According to LDA on r2SCAN+rVV10 geometries, an isolated slab with 8 metal-atom layers built from bulk ferroelectric Pca21 Hf₀.₅Zr₀.₅O₂ in the (101) orientation (c-axis polarization, Hf and Zr occupying alternate planes, 1×2 lateral cell, adsorbed OH⁻ on the positive face and H⁺ on the negative face, each at a coverage of 3 per 74 Å²) (remark: not checked against measurements; sensitive to the arrangement of H) has an electron potential energy in vacuum outside the positive polar surface minus that outside the negative one of 0.97 eV.